First-principles data

HSE06 fit to orders gives MnSc2O4 [Fd-3m, no. 227] (transition: Néel) a Weiss temperature θ from exchange constants fitted to HSE06 spin-configuration energies of -37 K.

HSE06 fit to orders gives TiV3O9 [Cc, no. 9] (transition: Curie) a Weiss temperature θ from exchange constants fitted to HSE06 spin-configuration energies of 2 K.